| compound | symmetry | system | theory | remark | result |
|---|---|---|---|---|---|
| Ru4Ir | R-3m | (10-11) surface, 9.2 Å film | PBEsol | - | N(E) within ~0.2 eV of EF 1.280 states/eV per atom |
| CoCu2Sc3 | P4/mmm | - | LDA | - | N(E) within ~0.2 eV of EF 0.862 states/eV per atom; maximum spin magnetic moment on a single atom 0.000 μB |
| PtSi2Zr2 | Immm | - | HSE06 | - | N(E) within ~0.2 eV of EF 0.409 states/eV per atom |
| (10-11)-oriented As2LaZn2 surface | P-3m1 | 9.7 Å thick film | WC | - | N(E) within ~0.2 eV of EF 0.444 states/eV per atom |
| (0001)-oriented Ca3Mg4 surface | P63/m | 5.4 Å thick film | PBEsol | doubtful | N(E) within ~0.2 eV of EF 1.317 states/eV per atom |
| (10-10)-oriented Hf2InNi4Zn surface | P-3m1 | 10.8 Å thick film | PBEsol | - | N(E) within ~0.2 eV of EF 0.572 states/eV per atom |
| Ta4Ga2C | - | (100) film, about 7 Å thick (on the ordered crystal's own axes), with Nb for the outermost Ta | LDA | - | N(E) within ~0.2 eV of EF 0.756 states/eV per atom |
| In2Ir3V | P4/mmm | - | PBEsol | - | N(E) within ~0.2 eV of EF 0.689 states/eV per atom; isotropic shear modulus μ (Hill approximation) 85.40 GPa; Young's modulus (Voigt–Reuss–Hill average) 227.0 GPa; elastic stiffness coefficient c11 369.0 GPa; elastic stiffness coefficient c12 125.3 GPa; elastic stiffness coefficient c13 172.6 GPa |